DFT results

3C-SiC(001)-2×1 with the rest of the surface covered by H, reaction SiH2Cl2(g) → SiHCl2* + H* (dissociative adsorption) at the two atoms of one dimer (bare Si and bare Si), surface cell area 1.52 nm² by transition-state theory on r²SCAN+rVV10 (remark: this method missed its lab check on barriers; a barrierless path may exist) -> log10 of the rate of crossing the barrier in s⁻¹ (from the gas at 1 Torr, per free site, 1100 °C) 2.5, log10 of the rate of crossing the barrier in s⁻¹ (from the gas at 1 Torr, per free site, 1350 °C) 2.4, log10 of the rate of crossing the barrier in s⁻¹ (from the gas at 1 Torr, per free site, 1600 °C) 2.3, log10 of the rate constant of crossing the barrier in s⁻¹ (from the adsorbed state, 1100 °C) 11.7, log10 of the rate constant of crossing the barrier in s⁻¹ (from the adsorbed state, 1350 °C) 11.8, log10 of the rate constant of crossing the barrier in s⁻¹ (from the adsorbed state, 1600 °C) 11.8
clean Ge(001)-(2×1), reaction SiH3CH3(g) → SiH3* + CH3* (dissociative adsorption; the two halves go to neighbouring atoms of two dimers in one row) at whichever two nearby dimer atoms give the lowest path (bare Ge and bare Ge), surface cell area 2.56 nm² by transition-state theory on RPBE//r²SCAN+rVV10 (remark: r2SCAN+rVV10 missed its lab check on barriers; a lower path may exist) -> log10 of the rate of crossing the barrier in s⁻¹ (from the gas at 1 Torr, per free site, 300 °C) -14.5, log10 of the rate of crossing the barrier in s⁻¹ (from the gas at 1 Torr, per free site, 400 °C) -12.2, log10 of the rate of crossing the barrier in s⁻¹ (from the gas at 1 Torr, per free site, 500 °C) -10.5
bare InP(110), reaction As(CH3)3(g) → As(CH3)2* + CH3* (dissociative adsorption; As(CH3)2 goes to the P atom and CH3 to the In atom) at two bonded surface atoms (bare In and bare P), 1.47 nm² surface cell by transition-state theory on r²SCAN+rVV10 (remark: this method missed its lab check on barriers; a higher saddle may lie on the way; a lower path may exist) -> log10 of the rate of crossing the barrier in s⁻¹ (from the gas at 1 Torr, per free site, 400 °C) -9.4, log10 of the rate of crossing the barrier in s⁻¹ (from the gas at 1 Torr, per free site, 550 °C) -7.3, log10 of the rate of crossing the barrier in s⁻¹ (from the gas at 1 Torr, per free site, 700 °C) -5.8, log10 of the rate constant of crossing the barrier in s⁻¹ (from the adsorbed state, 400 °C) -5.8, log10 of the rate constant of crossing the barrier in s⁻¹ (from the adsorbed state, 550 °C) -2.4, log10 of the rate constant of crossing the barrier in s⁻¹ (from the adsorbed state, 700 °C) 0.1
bare monoclinic HfO2(-111), reaction H2 → H* + H* (dissociative adsorption), 1.31 nm² surface cell by transition-state theory on RPBE//r²SCAN+rVV10 (remark: r2SCAN+rVV10 missed its lab check on barriers) -> log10 of the rate of crossing the barrier in s⁻¹ (from the gas at 1 Torr, per free site, 100 °C) -9.3, log10 of the rate of crossing the barrier in s⁻¹ (from the gas at 1 Torr, per free site, 200 °C) -6.7, log10 of the rate of crossing the barrier in s⁻¹ (from the gas at 1 Torr, per free site, 300 °C) -4.9, log10 of the rate of crossing the barrier in s⁻¹ (from the gas at 1 Torr, per free site, 400 °C) -3.7
α-cristobalite SiO2(101) with 4.9 single silanols per nm², reaction O-WCl3(OH)* + H2O → O-WCl2(OH)2* + HCl (co-reactant's ligand exchange; following O-H* + WCl5 → O-WCl4* + HCl and then O-WCl4* + H2O → O-WCl3(OH)* + HCl; the grafted W is bonded to one O and one OH of the surface), 1.63 nm² cell by transition-state theory on rev-vdW-DF2//r²SCAN+rVV10 (remark: r2SCAN+rVV10 missed its lab check on barriers; a higher saddle may lie on the way; a lower path may exist; the products lie above the transition state) -> log10 of the rate of crossing the barrier in s⁻¹ (from the gas at 1 Torr, per free site, 300 °C) 3.1, log10 of the rate of crossing the barrier in s⁻¹ (from the gas at 1 Torr, per free site, 400 °C) 3.0, log10 of the rate constant of crossing the barrier in s⁻¹ (from the adsorbed state, 100 °C) 0.1, log10 of the rate constant of crossing the barrier in s⁻¹ (from the adsorbed state, 200 °C) 2.7, log10 of the rate constant of crossing the barrier in s⁻¹ (from the adsorbed state, 300 °C) 4.3, log10 of the rate constant of crossing the barrier in s⁻¹ (from the adsorbed state, 400 °C) 5.5
adsorbate-free RuO2(110), etch step CF4(g) → CF3 (on 1 Ru) + F (on 1 Ru), where the CF3 is held only through its F, with no bond from its C to the surface (CF4 breaking its C-F bond), surface unit cell of 1.18 nm² by transition-state theory on r²SCAN+rVV10 (remark: not checked against measurements; r2SCAN+rVV10's magnetism here may be an artefact) -> log10 of the rate of crossing the barrier in s⁻¹ (from the gas at 1 Torr, per free site, 25 °C) -15.3, log10 of the rate of crossing the barrier in s⁻¹ (from the gas at 1 Torr, per free site, 250 °C) -7.6, log10 of the rate of crossing the barrier in s⁻¹ (from the gas at 1 Torr, per free site, 600 °C) -3.3, log10 of the rate constant of crossing the barrier in s⁻¹ (from the adsorbed state, 25 °C) -12.8, log10 of the rate constant of crossing the barrier in s⁻¹ (from the adsorbed state, 250 °C) -1.8, log10 of the rate constant of crossing the barrier in s⁻¹ (from the adsorbed state, 600 °C) 4.1
Si(111) with a monolayer of H (one on each outermost Si atom), etch step (*Si)SiBr3 + HBr(g) → *SiH + SiBr4(g) (HBr breaking the last Si-Si back bond; once the site has reacted with 2 HBr), 1.15 nm² supercell by transition-state theory on RPBE//r²SCAN+rVV10 (remark: r2SCAN+rVV10 missed its lab check on barriers; this method's largest rise lies between other states) -> log10 of the rate of crossing the barrier in s⁻¹ (from the gas at 1 Torr, per free site, 25 °C) -9.6, log10 of the rate of crossing the barrier in s⁻¹ (from the gas at 1 Torr, per free site, 250 °C) -4.0, log10 of the rate of crossing the barrier in s⁻¹ (from the gas at 1 Torr, per free site, 600 °C) -0.9
β-Si3N4(0001) with F and NH coverages of 6.0 and 6.0 nm⁻², respectively, ligand transfer F* + SiCl(CH3)3 → Cl* + SiF(CH3)3, which hands Cl to a top Si atom (originally bonded to 3 N and 1 F), surface unit cell of 1.50 nm² by transition-state theory on HSE06-D3(BJ)//r²SCAN+rVV10 (remark: r2SCAN+rVV10 missed its lab check on barriers) -> log10 of the rate of crossing the barrier in s⁻¹ (from the gas at 1 Torr, per free site, 150 °C) -24.4, log10 of the rate of crossing the barrier in s⁻¹ (from the gas at 1 Torr, per free site, 250 °C) -19.8, log10 of the rate of crossing the barrier in s⁻¹ (from the gas at 1 Torr, per free site, 350 °C) -16.6, log10 of the rate constant of crossing the barrier in s⁻¹ (from the adsorbed state, 150 °C) -18.4, log10 of the rate constant of crossing the barrier in s⁻¹ (from the adsorbed state, 250 °C) -12.8, log10 of the rate constant of crossing the barrier in s⁻¹ (from the adsorbed state, 350 °C) -9.0
clean GaAs (110), reaction Ga(CH3)3(g) → Ga(CH3)2* + CH3* (dissociative adsorption; Ga(CH3)2 goes to the Sb atom and CH3 to the Ga atom) at two bonded surface atoms (bare Ga and bare Sb), surface cell area 1.35 nm² by transition-state theory on r²SCAN+rVV10 (remark: this method missed its lab check on barriers) -> log10 of the rate of crossing the barrier in s⁻¹ (from the gas at 1 Torr, per free site, 400 °C) 3.7, log10 of the rate of crossing the barrier in s⁻¹ (from the gas at 1 Torr, per free site, 550 °C) 3.0, log10 of the rate of crossing the barrier in s⁻¹ (from the gas at 1 Torr, per free site, 700 °C) 2.5, log10 of the rate constant of crossing the barrier in s⁻¹ (from the adsorbed state, 400 °C) 10.9, log10 of the rate constant of crossing the barrier in s⁻¹ (from the adsorbed state, 550 °C) 11.2, log10 of the rate constant of crossing the barrier in s⁻¹ (from the adsorbed state, 700 °C) 11.4
clean GaAs (110), reaction AsH3(g) → AsH2* + H* (dissociative adsorption; AsH2 goes to the Ga atom and H to the As atom) at two top atoms that face each other across a trough (bare Ga and bare As), surface cell area 1.35 nm² by transition-state theory on HSE06-D3(BJ)//r²SCAN+rVV10 (remark: r2SCAN+rVV10 missed its lab check on barriers) -> log10 of the rate of crossing the barrier in s⁻¹ (from the gas at 1 Torr, per free site, 550 °C) 4.6, log10 of the rate of crossing the barrier in s⁻¹ (from the gas at 1 Torr, per free site, 700 °C) 4.3, log10 of the rate constant of crossing the barrier in s⁻¹ (from the adsorbed state, 400 °C) 9.4, log10 of the rate constant of crossing the barrier in s⁻¹ (from the adsorbed state, 550 °C) 9.9, log10 of the rate constant of crossing the barrier in s⁻¹ (from the adsorbed state, 700 °C) 10.3
Si0.5Ge0.5(100) 2×1 with a single Cl bonded to each dimer atom, etch step (*Ge)(*Si)(*SiCl)GeCl + Cl(g) → (*Ge)(*SiCl)GeCl2 + *Si• (Cl• breaking the Ge-Si back bond, from the Ge side), at a site where one Ge atom starts bonded to Cl at 2.16, Si at 2.41, Si at 2.47, Ge at 2.44 Å, 1.22 nm² cell by transition-state theory on HSE06-D3(BJ)//r²SCAN+rVV10 (remark: this method missed its lab check on barriers; one random arrangement of the alloy; other bonds change too; semilocal DFT tends to lower or remove radicals' barriers; the saddle may be that of another motion; without the halogen atom's spin-orbit coupling) -> log10 of the rate of crossing the barrier in s⁻¹ (from the gas at 1 Torr, per free site, 250 °C) 4.8, log10 of the rate of crossing the barrier in s⁻¹ (from the gas at 1 Torr, per free site, 600 °C) 4.4
W-terminated WC(0001) slab, bare, etch step CF4(g) → CF3 (on 3 W) + F (on 1 W) (CF4 breaking its C-F bond), surface unit cell of 0.88 nm² by transition-state theory on r²SCAN+rVV10 (remark: not checked against measurements) -> log10 of the rate of crossing the barrier in s⁻¹ (from the gas at 1 Torr, per free site, 25 °C) -17.0, log10 of the rate of crossing the barrier in s⁻¹ (from the gas at 1 Torr, per free site, 250 °C) -8.0, log10 of the rate of crossing the barrier in s⁻¹ (from the gas at 1 Torr, per free site, 600 °C) -3.0, log10 of the rate constant of crossing the barrier in s⁻¹ (from the adsorbed state, 25 °C) -10.5, log10 of the rate constant of crossing the barrier in s⁻¹ (from the adsorbed state, 250 °C) -0.3
TiN(111) with a full monolayer of NH in the next-layer N positions, reaction N-H* + TiBr4 → N-TiBr3* + HBr (first ligand exchange), surface cell area 0.93 nm² by transition-state theory on r²SCAN+rVV10 (remark: this method missed its lab check on barriers; a higher saddle may lie on the way; a lower path may exist; the products lie above the transition state) -> log10 of the rate of crossing the barrier in s⁻¹ (from the gas at 1 Torr, per free site, 300 °C) 3.6, log10 of the rate of crossing the barrier in s⁻¹ (from the gas at 1 Torr, per free site, 400 °C) 3.2, log10 of the rate constant of crossing the barrier in s⁻¹ (from the adsorbed state, 100 °C) 0.7, log10 of the rate constant of crossing the barrier in s⁻¹ (from the adsorbed state, 200 °C) 3.0, log10 of the rate constant of crossing the barrier in s⁻¹ (from the adsorbed state, 300 °C) 4.6, log10 of the rate constant of crossing the barrier in s⁻¹ (from the adsorbed state, 400 °C) 5.7
bare wz-ZnO(10-10) slab, etch step NF3(g) → F (on 1 Zn) + F (on 2 Zn) + NF (on 1 O), with the surface's Zn-O formed, and Zn-O parted (NF3 breaking its N-F bond), 1.34 nm² supercell by transition-state theory on r²SCAN+rVV10 (remark: not checked against measurements; a lower path may exist) -> log10 of the rate of crossing the barrier in s⁻¹ (from the gas at 1 Torr, per free site, 25 °C) 2.6, log10 of the rate of crossing the barrier in s⁻¹ (from the gas at 1 Torr, per free site, 250 °C) 2.3, log10 of the rate of crossing the barrier in s⁻¹ (from the gas at 1 Torr, per free site, 600 °C) 2.4, log10 of the rate constant of crossing the barrier in s⁻¹ (from the adsorbed state, 25 °C) 7.1, log10 of the rate constant of crossing the barrier in s⁻¹ (from the adsorbed state, 250 °C) 9.4, log10 of the rate constant of crossing the barrier in s⁻¹ (from the adsorbed state, 600 °C) 10.6
otherwise H-terminated Ge(001)-(2×1), reaction GeCl4(g) → GeCl3* + Cl* (dissociative adsorption; GeCl3 goes to the Sn atom and Cl to the Ge atom) at neighbouring atoms of two dimers in one row (bare Ge and bare Sn), surface cell area 2.56 nm² by transition-state theory on r²SCAN+rVV10 (remark: this method missed its lab check on barriers; a lower path may exist) -> log10 of the rate of crossing the barrier in s⁻¹ (from the gas at 1 Torr, per free site, 300 °C) 2.1, log10 of the rate of crossing the barrier in s⁻¹ (from the gas at 1 Torr, per free site, 400 °C) 2.0, log10 of the rate of crossing the barrier in s⁻¹ (from the gas at 1 Torr, per free site, 500 °C) 2.0, log10 of the rate constant of crossing the barrier in s⁻¹ (from the adsorbed state, 300 °C) 9.5, log10 of the rate constant of crossing the barrier in s⁻¹ (from the adsorbed state, 400 °C) 9.9, log10 of the rate constant of crossing the barrier in s⁻¹ (from the adsorbed state, 500 °C) 10.2
fluorinated rutile TiO2(110), with 5.2 terminal F and 5.2 bridging F per nm², etch step *TiF + HF(g) → *TiF-F + H (on 1 O) (HF splitting its H-F bond), 1.15 nm² cell by transition-state theory on r²SCAN+rVV10 (remark: not checked against measurements; sensitive to the slab's thickness; the surface is metastable, as it has a lower form) -> log10 of the rate of crossing the barrier in s⁻¹ (from the gas at 1 Torr, per free site, 25 °C) -12.1, log10 of the rate of crossing the barrier in s⁻¹ (from the gas at 1 Torr, per free site, 250 °C) -6.0, log10 of the rate of crossing the barrier in s⁻¹ (from the gas at 1 Torr, per free site, 600 °C) -2.7, log10 of the rate constant of crossing the barrier in s⁻¹ (from the adsorbed state, 25 °C) -7.0, log10 of the rate constant of crossing the barrier in s⁻¹ (from the adsorbed state, 250 °C) 0.9, log10 of the rate constant of crossing the barrier in s⁻¹ (from the adsorbed state, 600 °C) 5.0
(110) surface of MgF2, ligand transfer F* + SiCl3(CH3) → Cl* + SiFCl2(CH3), which hands Cl to a top Mg atom (originally bonded to 5 F), surface unit cell of 1.58 nm² by transition-state theory on RPBE//r²SCAN+rVV10 (remark: r2SCAN+rVV10 missed its lab check on barriers) -> log10 of the rate of crossing the barrier in s⁻¹ (from the gas at 1 Torr, per free site, 150 °C) -12.0, log10 of the rate of crossing the barrier in s⁻¹ (from the gas at 1 Torr, per free site, 250 °C) -9.6, log10 of the rate of crossing the barrier in s⁻¹ (from the gas at 1 Torr, per free site, 350 °C) -8.0
clean GaAs (110), reaction PH3(g) → PH2* + H* (dissociative adsorption; PH2 goes to the Ga atom and H to the P atom) at two bonded surface atoms (bare Ga and bare P), surface cell area 1.35 nm² by transition-state theory on HSE06-D3(BJ)//r²SCAN+rVV10 (remark: r2SCAN+rVV10 missed its lab check on barriers) -> log10 of the rate of crossing the barrier in s⁻¹ (from the gas at 1 Torr, per free site, 400 °C) 0.2, log10 of the rate of crossing the barrier in s⁻¹ (from the gas at 1 Torr, per free site, 550 °C) 0.7, log10 of the rate of crossing the barrier in s⁻¹ (from the gas at 1 Torr, per free site, 700 °C) 1.0, log10 of the rate constant of crossing the barrier in s⁻¹ (from the adsorbed state, 400 °C) 3.5, log10 of the rate constant of crossing the barrier in s⁻¹ (from the adsorbed state, 550 °C) 5.2, log10 of the rate constant of crossing the barrier in s⁻¹ (from the adsorbed state, 700 °C) 6.3
adsorbate-free RuAl(110), etch step CH3F(g) → CH (on 2 Al and 2 Ru) + F (on 1 Al) + 2 H (each on 1 Al and 2 Ru) (CH3F breaking its C-F bond), surface unit cell of 1.00 nm² by transition-state theory on rev-vdW-DF2//r²SCAN+rVV10 (remark: not checked against measurements; its electronic state is in doubt; other bonds change too; r2SCAN+rVV10's magnetism here may be an artefact; the saddle may be that of another motion) -> log10 of the rate of crossing the barrier in s⁻¹ (from the gas at 1 Torr, per free site, 25 °C) 0.2, log10 of the rate of crossing the barrier in s⁻¹ (from the gas at 1 Torr, per free site, 250 °C) 1.3, log10 of the rate of crossing the barrier in s⁻¹ (from the gas at 1 Torr, per free site, 600 °C) 2.2, log10 of the rate constant of crossing the barrier in s⁻¹ (from the adsorbed state, 25 °C) 6.3, log10 of the rate constant of crossing the barrier in s⁻¹ (from the adsorbed state, 250 °C) 8.9, log10 of the rate constant of crossing the barrier in s⁻¹ (from the adsorbed state, 600 °C) 10.4
β-ZrF4(100) with one added ZrF4 unit, ligand transfer F* + AlCl(CH3)2 → CH3* + AlFCl(CH3), which hands CH3 to the added Zr atom (originally bonded to 6 F), 1.54 nm² cell by transition-state theory on HSE06-D3(BJ)//r²SCAN+rVV10 (remark: r2SCAN+rVV10 missed its lab check on barriers; a higher saddle may lie on the way; a lower path may exist; a surface atom is also pulled from its site; the products lie above the transition state) -> log10 of the rate of crossing the barrier in s⁻¹ (from the gas at 1 Torr, per free site, 350 °C) 1.0, log10 of the rate constant of crossing the barrier in s⁻¹ (from the adsorbed state, 150 °C) -2.1, log10 of the rate constant of crossing the barrier in s⁻¹ (from the adsorbed state, 250 °C) 0.4, log10 of the rate constant of crossing the barrier in s⁻¹ (from the adsorbed state, 350 °C) 2.1
clean InAs (110), reaction SbH3(g) → SbH2* + H* (dissociative adsorption; SbH2 goes to the In atom and H to the As atom) at two bonded surface atoms (bare In and bare As), surface cell area 1.57 nm² by transition-state theory on rev-vdW-DF2//r²SCAN+rVV10 (remark: r2SCAN+rVV10 missed its lab check on barriers) -> log10 of the rate of crossing the barrier in s⁻¹ (from the gas at 1 Torr, per free site, 400 °C) -0.9, log10 of the rate of crossing the barrier in s⁻¹ (from the gas at 1 Torr, per free site, 550 °C) -0.1, log10 of the rate of crossing the barrier in s⁻¹ (from the gas at 1 Torr, per free site, 700 °C) 0.4, log10 of the rate constant of crossing the barrier in s⁻¹ (from the adsorbed state, 400 °C) 6.3, log10 of the rate constant of crossing the barrier in s⁻¹ (from the adsorbed state, 550 °C) 7.4, log10 of the rate constant of crossing the barrier in s⁻¹ (from the adsorbed state, 700 °C) 8.3
clean AlN(10-10), reaction AsH3(g) → AsH2* + H* (dissociative adsorption; AsH2 goes to the Al atom and H to the N atom) at two bonded surface atoms (bare Al and bare N), 1.23 nm² cell by transition-state theory on r²SCAN+rVV10 (remark: this method missed its lab check on barriers) -> log10 of the rate of crossing the barrier in s⁻¹ (from the gas at 1 Torr, per free site, 1100 °C) 4.2, log10 of the rate of crossing the barrier in s⁻¹ (from the gas at 1 Torr, per free site, 1350 °C) 4.3, log10 of the rate of crossing the barrier in s⁻¹ (from the gas at 1 Torr, per free site, 1600 °C) 4.3, log10 of the rate constant of crossing the barrier in s⁻¹ (from the adsorbed state, 1100 °C) 11.1, log10 of the rate constant of crossing the barrier in s⁻¹ (from the adsorbed state, 1350 °C) 11.5, log10 of the rate constant of crossing the barrier in s⁻¹ (from the adsorbed state, 1600 °C) 11.9
bare monoclinic WO3(001), reaction MeOH → OMe* + H* (dissociative adsorption), surface cell area 1.08 nm² by transition-state theory on ωB97M-V//r²SCAN+rVV10 (remark: r2SCAN+rVV10 missed its lab check on barriers; the saddle may be that of another motion) -> log10 of the rate of crossing the barrier in s⁻¹ (from the gas at 1 Torr, per free site, 300 °C) 0.9, log10 of the rate of crossing the barrier in s⁻¹ (from the gas at 1 Torr, per free site, 400 °C) 0.9, log10 of the rate constant of crossing the barrier in s⁻¹ (from the adsorbed state, 100 °C) -3.8, log10 of the rate constant of crossing the barrier in s⁻¹ (from the adsorbed state, 200 °C) -0.3, log10 of the rate constant of crossing the barrier in s⁻¹ (from the adsorbed state, 300 °C) 2.0, log10 of the rate constant of crossing the barrier in s⁻¹ (from the adsorbed state, 400 °C) 3.6
adsorbate-free In0.5Ga0.5As(110), etch step CHF3(g) → CHF2 (on 1 As) + F (on 1 Ga) (CHF3 breaking its C-F bond), 1.46 nm² supercell by transition-state theory on r²SCAN+rVV10 (remark: not checked against measurements; the alloy is an ordered stand-in) -> log10 of the rate of crossing the barrier in s⁻¹ (from the gas at 1 Torr, per free site, 25 °C) -12.6, log10 of the rate of crossing the barrier in s⁻¹ (from the gas at 1 Torr, per free site, 250 °C) -6.5, log10 of the rate of crossing the barrier in s⁻¹ (from the gas at 1 Torr, per free site, 600 °C) -3.0, log10 of the rate constant of crossing the barrier in s⁻¹ (from the adsorbed state, 25 °C) -6.8, log10 of the rate constant of crossing the barrier in s⁻¹ (from the adsorbed state, 250 °C) 1.1, log10 of the rate constant of crossing the barrier in s⁻¹ (from the adsorbed state, 600 °C) 5.4
hydroxylated (110) face of rutile SnO2 with 4.7 terminal OH and 4.7 bridging OH per nm², reaction O-InCl2* + H2O → O-InCl(OH)* + HCl (co-reactant's ligand exchange; following O-H* + InCl3 → O-InCl2* + HCl; the grafted In is bonded to one O and one OH of the surface), surface cell area 1.29 nm² by transition-state theory on r²SCAN+rVV10 (remark: this method missed its lab check on barriers; sensitive to the slab's thickness; the products lie above the transition state) -> log10 of the rate of crossing the barrier in s⁻¹ (from the gas at 1 Torr, per free site, 200 °C) 1.0, log10 of the rate of crossing the barrier in s⁻¹ (from the gas at 1 Torr, per free site, 300 °C) 1.1, log10 of the rate of crossing the barrier in s⁻¹ (from the gas at 1 Torr, per free site, 400 °C) 1.2, log10 of the rate constant of crossing the barrier in s⁻¹ (from the adsorbed state, 100 °C) -1.3, log10 of the rate constant of crossing the barrier in s⁻¹ (from the adsorbed state, 200 °C) 1.6, log10 of the rate constant of crossing the barrier in s⁻¹ (from the adsorbed state, 300 °C) 3.5
chlorinated α-Al2O3(0001), with 5.1 terminal Cl and 5.1 bridging OH per nm², reaction O-H* + SiH2Cl2 → O-SiH2Cl* + HCl (first ligand exchange), 1.37 nm² cell by transition-state theory on HSE06-D3(BJ)//r²SCAN+rVV10 (remark: r2SCAN+rVV10 missed its lab check on barriers) -> log10 of the rate of crossing the barrier in s⁻¹ (from the gas at 1 Torr, per free site, 100 °C) -23.3, log10 of the rate of crossing the barrier in s⁻¹ (from the gas at 1 Torr, per free site, 200 °C) -18.4, log10 of the rate of crossing the barrier in s⁻¹ (from the gas at 1 Torr, per free site, 300 °C) -15.1, log10 of the rate of crossing the barrier in s⁻¹ (from the gas at 1 Torr, per free site, 400 °C) -12.8, log10 of the rate constant of crossing the barrier in s⁻¹ (from the adsorbed state, 100 °C) -16.0, log10 of the rate constant of crossing the barrier in s⁻¹ (from the adsorbed state, 200 °C) -10.2